First-principles data

| Crystal | Space group | System | Theory | Result |
|---|---|---|---|---|
| Co2BiO6 | #162 | - | HSE06 | total magnetic moment per atom 0.1 μB/atom |
| SrBi2O6 | P-31m | Y substituting for Sr, 1 in 6 | r2SCAN | substitution energy E_sub -1.7 eV |
| CoPtZn2 | Fm-3m | (110) surface, 6.2 Å film | r2SCAN | computed bandgap energy 0.0 eV |
| Ba2YAuO6 | #225 | - | r2SCAN | lattice parameter a 8.388 Å |
| Sr5MgZn2 | #69 | zirconium-for-strontium substitution (9-fold site), 1 of 20 replaced | HSE06 | DOS within ~0.4 eV of E_F 0.898 states/eV per atom |
| ordered GaP0.75Sb0.25 | #8 | (010) slab, 4.0 Å thin film | r2SCAN | surface energy γ 0.6 J/m² |
| CsCl-type CoSi | Pm-3m | - | TM | DOS within ~0.4 eV of E_F 0.589 states/eV per atom; spin polarisation near the Fermi level -57.57 %; largest single-site spin moment (m_max) 0.744 μ_B |
| RhSnTe | #14 | (100) slab, 11.8 Å thin film | r2SCAN | electron affinity χ 4.9 eV |